DFT results

Compound & Space group & Case & Method & Result \\
\hline
AuBiF4 & Cmmm & - & PET-MAD-S 1.6+D3(BJ) (machine-learned potential) & softest optical mode frequency at q = 0 (negative if unstable) -189.4 1/cm \\
YAl3O6 & R3 & -3.6% uniaxial strain along [0001], other dimensions held & HSE06@PBE & theoretical min. direct gap 6.935 eV \\